compound  symmetry  method  result
Mg3CrN3  P6_3/mmc  r2SCAN meta-GGA  average Bader volume of Mg 5.5 Å3; average Bader volume of Cr 16.3 Å3; average Bader volume of N 18.5 Å3
LaNiRhGaP  P4/nmm  r2SCAN meta-GGA  CIELAB lightness L* 76; a* value -1; b* 4; C*ab 4
Ta4Co5As5  I-4  GW (G0W0@r2SCAN)  theoretical band-gap energy 1.4 eV
Y2ScHfAs4  P2/m  r2SCAN meta-GGA  compression modulus 97 GPa
NaV2O4  Pmc2_1  r2SCAN+U  mean Bader effective charge QB of Na 0.88 e; mean Bader effective charge QB of V 2.07 e; mean Bader effective charge QB of O -1.25 e
AgZnGaAl2  P2_1/m  r2SCAN meta-GGA  formation energy from the elements 0.1 eV atom⁻¹
PtSnS3  Pnma  r2SCAN+rVV10  Re(ε) at 633 nm 15; imaginary permittivity ε″ at 633 nm 9.6
WSF4  Pca21  r2SCAN+U+rVV10  formation energy from the elements -2.2 eV atom⁻¹
Sr8Mn2FeN8  C2/m  r2SCAN meta-GGA  maximum spin moment within an atomic sphere 2.50 μ_B
Pd3Ge  Pm-3m  r2SCAN meta-GGA  electric field gradient Vzz at Pd -8.66 ×10²¹ V/m²; Pd quadrupolar asymmetry parameter ηQ 0.00; size of the Pd NMR quadrupolar coupling CQ 138 MHz; highest ν_NQR(Pd) 41.4 MHz; electric field gradient Vzz at Ge 0.00 ×10²¹ V/m²
BaLa2S4  Pnma  r2SCAN+rVV10  pressure coefficient of the band gap dE_g/dP -39.7 meV/GPa; theoretical band gap volume deformation potential 2.13 eV; theoretical hydrostatic deformation potential of the lowest direct gap (dE/d ln V) 2.13 eV; bulk modulus 53.6 GPa
LiSeBr4  P-1  HSE06 hybrid DFT  theoretical minimum direct energy gap 1.12 eV
Sr2B2S5  P1  r2SCAN+rVV10  B 2p electron count per atom (filled states) 2.3; S 3p electron count per atom (filled states) 4.8; VBM-referenced center of mass of the occupied S 3p partial DOS -2.02 eV
NaMn(AsO4)(CO3)  P2_1  r2SCAN+U  E_above_hull 23 meV per atom; ρ_calc 3.05 g/cm^3
ScCoRh2B  P4/mmm  r2SCAN meta-GGA  mean interband ε″ (800–2500 nm) 21
Na2NbS3  P-1  r2SCAN meta-GGA  Nb 4d electron count per atom (filled states) 3.8; S 3p electron count per atom (filled states) 4.8; VBM-referenced center of mass of the occupied S 3p partial DOS -2.96 eV